Relaxed structures from a DFT study of the aqueous cleavage of the Si-H bond of Si(SiH3)3-H (a cluster model of silicon) by HF; 2 further explicit waters

They can include metastable forms and fragments. Learned potentials proposed many of the starting structures.

The reactants' complex (1 F, 15 H, 2 O and 4 Si atoms, singlet), relaxed in B3LYP-D4 in a continuum of water:
22
pbc="F F F"
Si 2.07 -1.683 -1.976
Si 0.66 -0.585 -0.456
Si 0.957 -1.49 1.689
Si -1.576 -0.866 -1.107
H 0.991 0.867 -0.445
F 1.102 2.023 2.601
O -1.382 2.933 -0.66
O -1.234 1.951 1.858
H 3.497 -1.529 -1.587
H 1.745 -3.134 -2.001
H 1.898 -1.14 -3.35
H 0.826 -2.97 1.609
H 2.303 -1.168 2.23
H -0.074 -0.985 2.632
H -1.848 -0.187 -2.402
H -1.87 -2.315 -1.265
H -2.498 -0.312 -0.08
H -0.64 2.623 -1.204
H -2.175 2.687 -1.162
H -1.318 2.26 0.917
H -1.589 1.047 1.871
H 0.156 1.973 2.287

The products' complex (1 F, 15 H, 2 O and 4 Si atoms, singlet), relaxed in B3LYP-D4 in a continuum of water:
22
pbc="F F F"
Si 1.714 -0.752 0.901
Si 0.621 1.142 0.038
Si -1.705 1.191 0.381
Si 1.256 1.692 -2.161
H 0.001 0.914 3.488
F 1.191 2.419 0.959
O -1.567 -2.928 -0.084
O -0.327 -0.905 -1.467
H 2.642 -0.355 1.996
H 0.741 -1.728 1.456
H 2.513 -1.43 -0.153
H -2.428 1.444 -0.893
H -2.198 -0.087 0.957
H -2.045 2.287 1.33
H 2.176 2.863 -2.149
H 0.071 2.046 -2.987
H 1.959 0.557 -2.815
H 0.308 -1.346 -2.051
H -1.242 -2.859 0.828
H -0.371 0.252 3.43
H -0.787 -1.64 -0.992
H -2.523 -2.778 -0.012

An intermediate (1 F, 15 H, 2 O and 4 Si atoms, singlet), relaxed in B3LYP-D4 in a continuum of water:
22
pbc="F F F"
Si -1.535 -0.167 -1.046
Si -0.245 0.818 0.9
Si 1.388 1.517 -0.629
Si -2.062 2.252 1.266
H -0.269 -0.589 1.436
F 0.668 1.324 2.343
O 1.473 -2.524 -1.285
O 1.655 -2.405 1.131
H -0.775 -1.246 -1.794
H -2.011 0.695 -2.182
H -2.774 -0.916 -0.638
H 2.518 2.312 -0.062
H 0.752 2.358 -1.683
H 2.004 0.353 -1.331
H -1.916 3.226 2.388
H -2.317 3.048 0.031
H -3.308 1.477 1.537
H 2.18 -1.973 -1.672
H 1.564 -2.483 -0.146
H 0.624 -2.086 -1.531
H 0.991 -1.743 1.423
H 1.396 -3.247 1.546
